Relaxed structures from a DFT study of interstitial H in amorphous In2O3 (in cells of 150 atoms)

They can include metastable forms and reference structures, such as a clean host or a free molecule. Learned potentials proposed many of the starting structures, and made any amorphous part.

A periodic cell (1 H, 60 In and 90 O atoms, charge +1), relaxed in r2SCAN:
151
Lattice="12.5495 0 0 0 12.5495 0 0 0 12.5495" pbc="T T T"
In 11.464 11.96 0.104
In 5.387 12.089 0.072
In 9 6.156 0.26
O 9.061 2.472 0.365
O 10.558 4.634 0.418
H 9.476 1.556 0.534
In 5.63 5.57 0.529
In 12.434 8.206 0.535
O 7.37 4.419 0.691
O 3.828 4.546 0.699
In 3.376 9.021 0.694
O 5.288 10.094 0.714
O 1.739 2.216 0.924
In 12.333 3.425 0.882
O 1.928 7.448 0.907
O 11.316 10.003 1
O 9.92 0.25 1.138
In 9.29 9.188 1.085
O 7.58 7.657 1.173
In 1.859 12.483 1.346
O 1.133 4.942 1.353
In 7.963 0.029 1.894
O 1.945 10.28 1.978
O 12.463 12.359 2.143
In 9.185 3.752 2.198
O 7.962 10.516 2.223
O 5.846 12.381 2.178
In 2.701 3.626 2.282
O 9.277 5.874 2.403
O 11.242 2.94 2.685
O 12.343 7.998 2.653
O 4.203 8.762 2.739
O 4.447 2.614 2.763
O 5.808 5.843 2.83
In 1.461 6.662 2.935
In 5.878 10.15 2.863
In 12.329 10.273 2.882
In 10.865 0.79 3.017
O 9.454 8.375 3.146
O 2.614 0.289 3.259
O 8.843 1.349 3.273
In 7.641 6.944 3.284
O 3.038 5.348 3.633
In 4.633 0.698 3.69
In 5.849 3.795 3.672
O 7.871 3.874 3.85
In 10.814 6.871 3.761
O 10.498 11.121 3.793
In 4.404 7.044 3.885
In 2.742 10.017 4.012
O 1.481 2.975 4.236
O 6.787 8.691 4.191
In 8.67 9.993 4.233
O 4.607 11.119 4.264
O 0.255 5.76 4.41
In 11.997 3.76 4.582
O 2.367 7.925 4.551
O 6.172 1.791 4.747
O 10.347 5.049 4.728
O 0.728 10.76 4.73
In 1.47 0.862 4.865
O 11.822 1.014 4.974
O 7.433 11.576 5.007
In 8.077 1.013 5.164
O 4.725 4.037 5.531
In 2.569 4.3 5.543
O 7.391 6.225 5.501
O 11.271 8 5.502
In 11.332 11.543 5.627
In 8.666 4.541 5.727
O 3.771 0.812 5.907
O 4.896 7.191 5.919
O 3.123 10.088 6.245
In 0.31 6.952 6.289
O 8.743 9.438 6.271
In 4.774 11.417 6.372
O 8.808 2.481 6.47
O 9.613 12.494 6.5
In 5.288 2.174 6.625
O 11.695 3.442 6.624
In 7.023 8.076 6.65
In 3.16 7.958 6.734
O 1.288 0.035 6.763
O 2.047 5.915 6.816
In 5.604 5.377 6.892
In 10.813 1.629 7.104
In 1.24 10.515 7.14
In 7.869 11.239 7.136
O 6.258 0.234 7.329
O 2.216 3.142 7.262
In 10.38 8.48 7.346
O 11.594 10.351 7.263
O 6.035 9.955 7.38
O 1.269 8.429 7.57
O 8.964 4.807 7.801
In 2.563 1.173 7.942
O 6.392 3.567 7.863
O 11.617 6.726 8.051
In 11.082 4.689 8.268
O 6.356 6.675 8.293
O 8.634 7.721 8.251
O 4.121 5.219 8.435
O 11.863 0.516 8.55
O 4.38 2.034 8.576
In 8.266 2.818 8.565
O 3.766 8.439 8.722
In 2.082 4.756 8.768
O 3.775 11.825 8.846
O 10.372 2.719 9.128
O 8.488 10.915 9.065
O 0.973 10.579 9.316
In 11.362 11.11 9.267
In 5.63 0.607 9.4
O 0.238 4.074 9.402
In 8.046 5.89 9.406
In 4.931 10.081 9.358
O 10.566 9.11 9.513
In 4.909 3.768 9.744
O 7.611 1.261 9.85
In 12.483 2.018 9.848
In 4.782 6.9 9.838
In 1.853 8.559 9.784
In 8.394 8.986 9.932
O 1.918 1.216 10.028
O 10.255 5.484 10.168
O 6.16 8.654 10.203
O 2.564 6.561 10.272
In 11.157 7.288 10.309
O 8.106 3.883 10.451
O 5.955 11.521 10.629
In 2.274 11.677 10.613
O 2.867 3.945 10.697
O 5.728 5.324 10.872
In 8.284 11.993 10.868
O 10.399 11.958 10.894
O 8.146 7.106 11.099
O 0.345 7.989 11.095
O 5.205 2.179 11.212
In 10.118 3.582 11.185
O 3.11 9.768 11.168
In 3.031 2.189 11.746
O 11.748 2.315 11.767
In 7.163 2.643 11.9
O 8.238 9.965 11.885
O 0.859 11.924 12.105
In 2.485 5.718 12.177
In 6.465 8.633 12.253
O 3.437 0.161 12.355
O 4.69 7.377 12.437
O 7.274 0.5 12.493
O 10.48 7.652 12.501

A periodic cell (1 H, 60 In and 90 O atoms, charge +1), relaxed in HSE06:
151
Lattice="12.5495 0 0 0 12.5495 0 0 0 12.5495" pbc="T T T"
In 11.457 11.923 0.108
In 5.388 12.104 0.077
In 8.979 6.171 0.251
O 9.044 2.492 0.383
O 10.534 4.644 0.419
H 9.467 1.586 0.543
In 5.62 5.583 0.522
In 12.418 8.184 0.535
O 7.358 4.45 0.66
O 3.818 4.594 0.715
In 3.366 9.018 0.722
O 5.274 10.118 0.732
O 1.744 2.233 0.917
In 12.324 3.437 0.877
O 1.912 7.447 0.924
O 11.317 9.985 1.009
O 9.937 0.269 1.125
O 7.583 7.68 1.145
In 9.285 9.182 1.089
O 1.124 4.938 1.344
In 1.848 12.496 1.361
In 7.977 0.025 1.873
O 1.954 10.295 2.005
O 12.455 12.336 2.147
In 9.202 3.795 2.187
O 7.961 10.524 2.227
O 5.858 12.407 2.173
In 2.707 3.64 2.269
O 9.246 5.899 2.391
O 12.333 7.991 2.65
O 11.241 2.938 2.676
O 4.448 2.648 2.784
O 4.206 8.756 2.755
O 5.81 5.847 2.852
In 1.448 6.662 2.947
In 5.872 10.157 2.858
In 12.337 10.266 2.889
In 10.873 0.783 3.015
O 9.442 8.378 3.149
O 2.603 0.357 3.26
O 8.857 1.267 3.299
In 7.626 6.969 3.263
O 3.019 5.35 3.635
In 4.629 0.72 3.672
In 5.861 3.803 3.69
O 7.882 3.83 3.829
In 10.803 6.888 3.773
O 10.51 11.089 3.809
In 4.391 7.033 3.89
In 2.74 9.997 4.022
O 6.791 8.703 4.171
In 8.663 9.998 4.234
O 4.588 11.133 4.229
O 1.466 2.992 4.262
O 0.237 5.779 4.418
In 11.998 3.783 4.569
O 2.374 7.918 4.555
O 10.328 5.037 4.667
O 0.737 10.727 4.736
O 6.166 1.783 4.759
In 1.473 0.883 4.883
O 11.838 0.978 4.967
O 7.418 11.563 5.041
In 8.065 0.998 5.168
O 4.735 4.038 5.538
In 2.583 4.295 5.546
O 7.396 6.213 5.5
O 11.271 7.981 5.519
In 11.338 11.534 5.627
In 8.674 4.528 5.704
O 3.799 0.797 5.915
O 4.889 7.176 5.92
O 3.151 10.088 6.249
In 0.323 6.961 6.302
O 8.744 9.43 6.266
In 4.814 11.41 6.316
O 8.785 2.47 6.469
O 9.615 12.486 6.498
In 5.29 2.164 6.633
O 11.647 3.432 6.59
In 3.179 7.966 6.748
In 7.045 8.056 6.651
O 1.325 0.028 6.769
O 2.044 5.901 6.813
In 5.603 5.37 6.902
In 10.79 1.625 7.104
In 1.261 10.511 7.14
In 7.876 11.225 7.14
O 6.246 0.205 7.343
O 2.256 3.121 7.254
In 10.383 8.482 7.344
O 11.612 10.355 7.262
O 6.035 9.937 7.357
O 1.296 8.43 7.57
O 8.972 4.803 7.776
O 6.386 3.56 7.862
In 2.589 1.157 7.955
O 11.614 6.721 8.037
In 11.089 4.684 8.248
O 8.635 7.731 8.242
O 6.366 6.665 8.29
O 4.126 5.216 8.445
O 11.843 0.523 8.55
O 4.396 2.021 8.591
In 8.261 2.825 8.561
O 3.772 8.45 8.745
In 2.099 4.731 8.752
O 3.77 11.815 8.92
O 10.363 2.728 9.112
O 8.423 10.893 9.077
O 0.254 4.051 9.334
In 4.973 10.088 9.315
O 0.984 10.571 9.32
In 11.399 11.105 9.265
In 5.64 0.6 9.408
In 8.077 5.895 9.369
O 10.562 9.111 9.497
O 7.614 1.258 9.84
In 12.479 2.023 9.829
In 4.898 3.767 9.76
In 4.79 6.901 9.832
In 1.865 8.554 9.818
In 8.393 8.976 9.94
O 1.903 1.205 10.021
O 10.288 5.478 10.142
O 6.153 8.656 10.217
O 2.582 6.563 10.295
In 11.145 7.296 10.302
O 8.111 3.888 10.441
O 5.949 11.522 10.64
In 2.273 11.662 10.638
O 2.862 3.929 10.697
O 5.688 5.332 10.88
O 10.402 11.908 10.891
In 8.286 11.989 10.861
O 8.187 7.09 11.057
O 0.331 7.969 11.095
O 5.212 2.196 11.225
In 10.114 3.608 11.174
O 3.038 9.751 11.235
In 3.007 2.168 11.725
O 11.755 2.389 11.732
In 7.168 2.656 11.894
O 8.236 9.959 11.888
O 0.85 11.974 12.114
In 2.479 5.726 12.184
In 6.443 8.674 12.263
O 3.437 0.169 12.37
O 7.282 0.499 12.481
O 4.712 7.404 12.482
O 10.472 7.653 12.501

A periodic cell (60 In and 90 O atoms), relaxed in r2SCAN:
150
Lattice="12.5495 0 0 0 12.5495 0 0 0 12.5495" pbc="T T T"
In 5.405 12.098 0.035
In 11.492 12.023 0.092
In 8.994 6.171 0.3
O 10.562 4.606 0.447
O 8.899 2.46 0.509
In 5.595 5.664 0.534
In 12.442 8.188 0.548
O 3.817 4.621 0.706
O 7.346 4.602 0.687
In 3.384 9.038 0.694
O 5.298 10.124 0.702
O 1.765 2.231 0.904
In 12.326 3.406 0.9
O 1.941 7.452 0.925
O 11.394 10 0.978
In 9.318 9.281 1.099
O 7.604 7.729 1.185
O 1.121 4.941 1.346
In 1.893 12.496 1.338
O 9.973 12.487 1.292
In 8.015 0.179 1.765
O 1.979 10.296 1.973
O 5.891 12.464 2.125
In 9.193 3.712 2.204
O 7.968 10.599 2.233
O 12.532 12.389 2.183
In 2.716 3.641 2.268
O 9.29 5.873 2.438
O 4.489 2.661 2.727
O 11.274 2.927 2.716
O 12.356 7.982 2.677
O 4.242 8.787 2.727
O 5.819 5.885 2.849
In 5.926 10.188 2.83
In 12.354 10.297 2.872
In 10.874 0.765 3.02
In 1.469 6.656 2.954
O 9.474 8.408 3.148
O 2.66 0.335 3.234
O 8.872 1.372 3.29
In 7.659 6.981 3.277
In 4.673 0.735 3.644
O 3.058 5.354 3.627
In 5.862 3.839 3.685
In 10.814 6.876 3.768
O 10.549 11.095 3.844
O 7.881 3.892 3.869
In 4.421 7.076 3.89
In 2.774 10.02 3.997
O 1.5 2.97 4.232
O 6.801 8.714 4.195
In 8.682 10.033 4.231
O 4.631 11.148 4.215
O 0.301 5.728 4.452
O 2.411 7.929 4.537
In 12.005 3.736 4.61
O 0.777 10.761 4.721
O 6.173 1.81 4.75
O 10.379 5.059 4.763
In 1.502 0.852 4.852
O 11.847 1.025 4.985
O 7.422 11.584 5.042
In 8.08 1.02 5.153
O 4.722 4.048 5.531
In 2.566 4.311 5.529
O 7.403 6.23 5.517
O 11.275 7.959 5.534
In 8.686 4.551 5.744
In 11.38 11.559 5.653
O 3.757 0.815 5.893
O 4.906 7.197 5.929
O 3.159 10.086 6.234
In 0.284 6.889 6.34
O 8.759 9.441 6.274
In 4.816 11.416 6.312
O 8.82 2.483 6.466
O 9.628 12.494 6.495
In 5.263 2.177 6.621
O 11.691 3.446 6.665
In 3.156 7.947 6.727
In 7.048 8.077 6.656
O 1.286 0.016 6.756
O 2.059 5.908 6.832
In 5.615 5.382 6.893
In 10.811 1.627 7.115
In 1.269 10.5 7.143
In 7.887 11.251 7.146
O 2.228 3.132 7.247
O 6.222 0.22 7.298
O 11.613 10.332 7.265
In 10.386 8.469 7.364
O 6.051 9.955 7.374
O 1.266 8.415 7.56
O 8.957 4.789 7.835
In 2.555 1.16 7.943
O 6.384 3.56 7.851
O 11.608 6.686 8.102
O 6.363 6.673 8.301
O 8.644 7.698 8.255
In 11.066 4.652 8.358
O 4.13 5.212 8.434
O 11.869 0.503 8.546
O 4.372 2.032 8.593
In 8.261 2.8 8.562
O 3.752 8.444 8.719
In 2.096 4.723 8.769
O 3.736 11.825 8.857
O 8.569 10.887 9.044
O 10.362 2.691 9.191
In 4.933 10.081 9.318
O 0.967 10.554 9.321
In 11.354 11.09 9.259
In 5.638 0.602 9.38
O 0.259 4.044 9.434
In 8.028 5.861 9.45
O 10.593 9.073 9.533
O 7.646 1.146 9.667
In 4.946 3.778 9.745
In 4.781 6.915 9.833
In 1.83 8.538 9.796
In 12.441 1.996 9.885
In 8.41 8.974 9.928
O 1.896 1.217 10.023
O 10.216 5.413 10.247
O 6.171 8.666 10.188
O 2.577 6.553 10.266
In 11.114 7.235 10.361
O 8.034 3.813 10.46
O 5.942 11.5 10.583
In 2.278 11.666 10.602
O 2.891 3.949 10.697
In 8.321 12.009 10.824
O 5.739 5.356 10.861
O 10.43 11.975 10.881
O 8.167 7.122 11.105
O 0.348 7.881 11.111
O 5.228 2.208 11.226
O 3.073 9.751 11.18
In 9.999 3.447 11.32
In 3.028 2.176 11.71
O 11.716 2.231 11.825
O 8.261 9.988 11.866
In 7.106 2.736 12.053
O 0.881 11.948 12.103
In 2.433 5.72 12.168
In 6.494 8.675 12.24
O 3.452 0.163 12.326
O 7.262 0.492 12.376
O 4.704 7.446 12.409
O 10.476 7.658 12.533

A periodic cell (1 H, 60 In and 90 O atoms, charge -1), relaxed in r2SCAN:
151
Lattice="12.5495 0 0 0 12.5495 0 0 0 12.5495" pbc="T T T"
In 5.477 12.215 0.005
O 10.522 7.545 0.152
In 11.439 12.11 0.158
In 8.943 6.103 0.328
O 7.231 4.858 0.446
O 10.132 4.18 0.579
O 3.619 4.735 0.638
In 5.428 5.756 0.556
In 12.464 8.252 0.559
In 3.34 9.01 0.663
O 5.259 10.212 0.65
O 1.758 2.277 0.855
In 12.274 3.472 0.892
O 1.891 7.376 0.903
O 11.317 10.058 0.977
O 7.599 7.785 1.1
In 9.297 9.251 1.102
O 9.976 0.533 1.194
In 1.875 12.54 1.309
O 7.444 2.588 1.781
In 7.994 0.428 1.883
O 1.943 10.276 1.941
O 0.86 4.819 1.981
O 5.884 12.476 2.088
O 8.029 10.733 2.194
O 12.507 12.355 2.155
In 2.638 3.686 2.294
O 9.224 5.872 2.448
In 9.21 3.681 2.574
O 4.264 8.77 2.63
O 4.39 2.657 2.668
O 12.342 8.043 2.696
In 5.943 10.234 2.733
O 11.304 2.921 2.778
O 5.832 5.863 2.779
In 12.355 10.288 2.885
In 1.431 6.663 2.993
In 10.955 0.799 3.09
O 2.603 0.297 3.236
O 9.437 8.426 3.151
In 7.637 7.004 3.28
In 6.022 3.643 3.417
O 9.028 1.36 3.539
In 4.623 0.736 3.581
O 3.073 5.405 3.641
In 10.794 6.914 3.787
In 4.419 7.073 3.816
O 10.56 11.115 3.817
In 2.774 10.042 3.961
O 6.793 8.784 4.117
O 4.627 11.139 4.123
O 7.86 3.962 4.161
In 8.663 10.101 4.196
O 1.555 2.976 4.296
O 2.431 7.98 4.505
In 12.105 3.832 4.563
O 10.347 5.006 4.63
O 0.275 5.838 4.56
O 6.169 1.759 4.664
O 0.783 10.738 4.749
In 1.578 0.901 4.934
O 11.93 0.972 5.06
O 7.378 11.6 5.071
In 8.052 1.052 5.284
O 4.818 4.05 5.425
In 2.68 4.343 5.508
O 7.524 6.359 5.516
O 11.259 7.994 5.537
In 11.365 11.525 5.658
O 3.803 0.805 5.824
O 4.926 7.234 5.832
In 8.775 4.644 5.89
O 8.8 9.511 6.237
O 3.225 10.124 6.21
In 4.934 11.424 6.19
In 0.296 6.935 6.378
In 5.271 2.233 6.541
O 8.877 2.525 6.543
O 9.647 12.51 6.504
O 11.675 3.509 6.601
In 7.076 8.161 6.606
In 3.196 7.98 6.681
O 1.381 0.03 6.815
In 5.66 5.418 6.765
O 2.107 5.93 6.807
In 10.871 1.651 7.085
In 1.309 10.522 7.114
O 6.256 0.265 7.22
O 2.385 3.093 7.172
In 7.943 11.286 7.169
O 11.644 10.329 7.277
In 10.391 8.482 7.371
O 6.094 10.006 7.375
O 1.308 8.444 7.534
O 6.457 3.615 7.809
In 2.655 1.151 7.98
O 8.988 4.844 7.993
O 11.594 6.7 8.076
O 6.293 6.799 8.155
O 8.608 7.759 8.198
O 4.199 5.212 8.339
In 11.183 4.659 8.374
O 11.884 0.477 8.529
O 4.477 2.038 8.549
In 8.296 2.796 8.602
In 2.189 4.686 8.678
O 3.765 8.51 8.693
O 3.811 11.855 8.931
O 8.651 10.901 9.043
O 10.424 2.674 9.118
In 5.701 0.58 9.325
O 0.397 3.885 9.257
In 4.991 10.089 9.302
O 1.009 10.581 9.307
In 11.387 11.079 9.277
In 7.829 5.949 9.378
O 7.722 1.019 9.475
O 10.618 9.067 9.533
In 5.048 3.784 9.677
In 4.724 6.922 9.745
In 1.796 8.556 9.771
In 12.509 1.927 9.877
In 8.443 9.006 9.899
O 1.966 1.215 10.034
O 2.568 6.575 10.15
O 6.253 8.639 10.168
O 10.657 5.259 10.361
In 10.982 7.245 10.498
O 8.116 3.598 10.617
O 3.051 3.943 10.566
O 5.958 5.451 10.598
O 6.023 11.504 10.596
In 2.3 11.673 10.639
In 8.366 12.037 10.82
O 8.638 7.066 10.918
O 10.464 11.974 10.905
O 0.293 7.964 11.102
O 5.272 2.25 11.244
In 10.12 3.44 11.164
O 3.043 9.739 11.186
In 3.078 2.236 11.707
O 11.733 2.229 11.802
O 8.289 9.985 11.846
H 0.534 4.858 11.939
In 2.143 5.652 11.987
O 0.843 11.995 12.09
In 6.454 8.8 12.227
O 3.479 0.196 12.333
In 7.043 2.839 12.285
O 4.711 7.513 12.292
O 7.398 0.609 12.351

A periodic cell (1 H, 60 In and 90 O atoms, charge -1), relaxed in HSE06:
151
Lattice="12.5495 0 0 0 12.5495 0 0 0 12.5495" pbc="T T T"
In 5.473 12.198 0.011
O 10.501 7.545 0.152
In 11.437 12.048 0.162
In 8.912 6.115 0.33
O 7.196 4.874 0.42
O 10.146 4.222 0.561
In 5.419 5.778 0.643
In 12.446 8.222 0.56
O 3.619 4.768 0.66
In 3.331 9.002 0.693
O 5.26 10.207 0.67
O 1.781 2.289 0.844
In 12.264 3.486 0.897
O 1.874 7.376 0.918
O 11.318 10.03 0.992
O 7.593 7.785 1.092
In 9.287 9.243 1.105
O 9.997 0.502 1.183
In 1.867 0.007 1.318
O 7.507 2.578 1.738
In 8.007 0.417 1.856
O 0.854 4.79 2.002
O 1.957 10.288 1.973
O 5.889 12.486 2.089
O 8.022 10.721 2.196
O 12.503 12.338 2.158
In 2.644 3.684 2.289
O 9.19 5.869 2.449
In 9.194 3.697 2.524
O 4.268 8.758 2.647
O 4.409 2.693 2.698
O 12.334 8.03 2.692
In 5.939 10.237 2.742
O 11.262 2.931 2.784
O 5.831 5.867 2.822
In 12.37 10.281 2.891
In 1.415 6.648 2.993
In 10.956 0.792 3.081
O 2.599 0.375 3.227
O 9.422 8.42 3.153
In 7.634 7.018 3.285
O 9.02 1.27 3.533
In 6.015 3.659 3.494
In 4.626 0.75 3.571
O 3.059 5.4 3.643
In 10.788 6.947 3.812
In 4.388 7.065 3.83
O 10.575 11.081 3.826
In 2.772 10.021 3.976
O 6.802 8.791 4.12
O 4.609 11.147 4.106
O 7.889 3.911 4.152
In 8.667 10.11 4.191
O 1.528 2.99 4.325
O 2.421 7.97 4.507
In 12.081 3.858 4.555
O 0.271 5.847 4.564
O 6.164 1.756 4.686
O 10.346 5.072 4.668
O 0.796 10.723 4.751
In 1.576 0.916 4.943
O 11.937 0.939 5.045
O 7.382 11.598 5.08
In 8.052 1.05 5.278
O 4.816 4.051 5.441
In 2.674 4.338 5.51
O 7.506 6.339 5.509
O 11.287 8.034 5.536
In 11.367 11.52 5.654
O 3.818 0.798 5.822
O 4.897 7.217 5.828
In 8.77 4.631 5.881
O 8.802 9.507 6.225
O 3.235 10.119 6.21
In 4.94 11.426 6.163
In 0.312 6.955 6.367
O 9.651 12.502 6.505
In 5.261 2.223 6.557
O 8.853 2.513 6.552
O 11.636 3.485 6.572
In 7.086 8.158 6.579
In 3.205 7.987 6.701
O 1.409 0.028 6.817
In 5.646 5.419 6.775
O 2.1 5.917 6.807
In 10.848 1.643 7.098
In 1.321 10.522 7.112
O 6.242 0.238 7.226
O 2.439 3.078 7.173
In 7.943 11.276 7.155
O 6.088 9.995 7.336
O 11.659 10.346 7.279
In 10.396 8.482 7.362
O 1.327 8.447 7.541
O 6.444 3.608 7.805
In 2.672 1.136 7.994
O 8.969 4.844 7.984
O 11.579 6.69 8.011
O 6.281 6.834 8.114
O 8.604 7.777 8.184
In 11.186 4.662 8.338
O 4.198 5.217 8.348
O 11.873 0.491 8.547
O 4.491 2.017 8.57
In 8.289 2.805 8.614
In 2.206 4.666 8.665
O 3.77 8.525 8.714
O 8.556 10.888 9.049
O 3.807 11.837 8.959
O 10.423 2.696 9.098
O 0.408 3.876 9.192
In 5.714 0.559 9.319
In 7.819 5.989 9.326
In 5.034 10.09 9.253
O 1.026 10.58 9.311
In 11.434 11.076 9.281
O 7.718 1.022 9.475
O 10.609 9.072 9.508
In 5.053 3.784 9.678
In 4.734 6.923 9.733
In 1.808 8.562 9.805
In 12.518 1.949 9.866
In 8.442 9.003 9.9
O 1.962 1.208 10.032
O 2.601 6.597 10.179
O 6.246 8.636 10.178
O 10.72 5.278 10.32
O 6.006 5.457 10.507
In 10.963 7.26 10.503
O 8.149 3.555 10.642
O 3.057 3.938 10.563
O 6 11.498 10.597
In 2.305 11.664 10.661
In 8.367 12.035 10.811
O 8.663 7.049 10.886
O 10.463 11.914 10.904
In 10.145 3.495 11.143
O 0.267 7.983 11.099
O 5.272 2.286 11.262
O 2.975 9.73 11.254
In 3.081 2.224 11.69
O 11.754 2.305 11.775
O 8.284 9.965 11.847
H 0.554 4.904 11.943
In 2.169 5.656 11.987
O 0.841 12.024 12.1
In 6.443 8.809 12.23
O 3.483 0.197 12.338
O 7.387 0.577 12.341
In 7.048 2.841 12.278
O 4.728 7.511 12.341

A periodic cell (1 H, 60 In and 90 O atoms, charge +1), relaxed in r2SCAN:
151
Lattice="12.5495 0 0 0 12.5495 0 0 0 12.5495" pbc="T T T"
In 5.458 12.164 0.033
O 10.541 7.589 0.147
In 11.43 12.106 0.149
In 9.079 6.1 0.322
O 7.288 4.839 0.403
In 12.482 8.307 0.541
O 10.167 4.133 0.632
In 5.485 5.824 0.565
O 3.781 4.686 0.663
In 3.361 9.048 0.671
O 5.275 10.187 0.697
O 1.761 2.203 0.885
In 12.273 3.294 0.921
O 1.93 7.431 0.908
O 11.305 10.075 0.99
O 7.586 7.703 1.071
In 9.296 9.239 1.102
O 9.975 0.542 1.206
H 7.394 4.242 1.192
O 1.024 4.9 1.227
In 1.879 12.471 1.319
O 7.46 2.701 1.667
In 8.001 0.417 1.908
O 1.945 10.258 1.938
O 5.903 12.477 2.115
In 2.674 3.665 2.217
O 8.039 10.709 2.199
O 12.507 12.346 2.156
O 9.209 5.838 2.442
O 4.373 2.616 2.733
In 9.3 3.653 2.711
O 12.329 8.035 2.666
O 4.271 8.765 2.656
O 11.406 2.885 2.798
O 5.839 5.841 2.766
In 5.96 10.227 2.792
In 1.436 6.713 2.943
In 12.336 10.279 2.895
In 10.951 0.761 3.101
O 9.446 8.389 3.139
O 2.617 0.216 3.255
In 7.638 6.996 3.294
O 9.032 1.45 3.521
In 5.961 3.632 3.506
In 4.629 0.694 3.625
O 3.002 5.369 3.558
In 10.791 6.828 3.74
In 4.396 7.042 3.803
O 10.562 11.138 3.842
In 2.777 10.035 3.969
O 6.809 8.761 4.147
O 1.547 2.969 4.215
O 7.813 3.967 4.173
In 8.697 10.07 4.199
O 4.647 11.12 4.189
O 0.206 5.769 4.381
O 2.411 7.945 4.487
O 10.302 4.838 4.565
O 6.171 1.739 4.7
In 12.099 3.728 4.659
O 0.764 10.712 4.744
In 1.567 0.87 4.907
O 7.438 11.601 5.033
O 11.921 1.021 5.062
In 8.071 1.046 5.283
O 4.79 4.03 5.447
In 2.666 4.283 5.475
O 7.516 6.337 5.534
O 11.202 7.844 5.532
In 11.383 11.559 5.687
O 4.889 7.174 5.822
O 3.787 0.796 5.864
In 8.754 4.632 5.919
O 8.799 9.479 6.237
O 3.186 10.071 6.21
In 0.27 6.861 6.344
In 4.851 11.406 6.283
O 9.646 12.515 6.516
In 5.286 2.202 6.579
O 8.85 2.522 6.57
In 7.054 8.142 6.602
O 11.671 3.512 6.681
In 3.17 7.936 6.677
In 5.619 5.394 6.799
O 2.057 5.86 6.76
O 1.347 12.531 6.782
In 10.838 1.651 7.128
In 1.279 10.465 7.105
In 7.924 11.25 7.135
O 6.265 0.244 7.247
O 2.313 3.061 7.154
O 11.623 10.286 7.257
In 10.372 8.44 7.359
O 6.07 9.974 7.376
O 1.281 8.376 7.519
In 2.629 1.116 7.941
O 6.432 3.616 7.854
O 8.994 4.829 8.035
O 11.587 6.673 8.098
O 6.248 6.775 8.179
O 8.577 7.729 8.193
O 4.144 5.189 8.386
O 11.872 0.439 8.517
In 11.178 4.646 8.456
O 4.436 2.029 8.559
In 8.276 2.789 8.63
In 2.149 4.636 8.686
O 3.738 8.453 8.7
O 3.815 11.809 8.859
O 8.603 10.891 9.028
O 10.406 2.648 9.16
In 5.656 0.545 9.333
O 0.39 3.842 9.334
In 4.969 10.042 9.326
O 0.995 10.536 9.293
In 11.375 11.045 9.268
In 7.79 5.941 9.377
O 10.591 9.051 9.514
O 7.646 1.094 9.636
In 4.99 3.768 9.717
In 4.7 6.902 9.788
In 1.786 8.518 9.766
In 12.5 1.865 9.874
In 8.43 8.98 9.885
O 1.964 1.162 10.012
O 2.527 6.527 10.227
O 6.253 8.6 10.181
O 10.807 5.229 10.496
In 10.99 7.243 10.471
O 8.138 3.641 10.639
O 5.99 11.472 10.612
In 2.281 11.63 10.62
O 2.966 3.933 10.666
O 5.922 5.426 10.67
In 8.351 11.987 10.81
O 8.681 7.004 10.907
O 10.449 11.95 10.896
O 0.29 7.958 11.104
O 5.23 2.183 11.214
In 10.136 3.417 11.204
O 3.078 9.726 11.159
In 3.042 2.153 11.691
O 11.737 2.156 11.802
O 8.29 9.949 11.839
In 7.074 2.615 12.119
In 2.295 5.677 12.114
O 0.836 11.958 12.085
In 6.463 8.803 12.235
O 3.467 0.142 12.335
O 4.69 7.518 12.278
O 7.4 0.51 12.39
